First-principles data

1. clean (100) surface of TiN, Cl atom (bonded to Ti of the surface) of reacted PCl3 (split into Cl2P (on Ti) and Cl (on Ti)), coverage 0.86 per nm²: r2SCAN on r2SCAN+rVV10 geometries (remark: other products may be lower) Bader effective charge of chlorine in the ground state -0.68 e, Bader charge of Cl with the core hole (hole charge included) -0.01 e, adsorbate's uptake of Bader electrons in response to core ionisation (overstates the charge transfer) 0.45